formula; symmetry; system; method; computed band gap [eV]
Fe3As; P63/mmc; (10-10) surface, 13.0 Å film; HSE; 0.00
Ca3BaSe4; No. 74; -; HSE; 2.93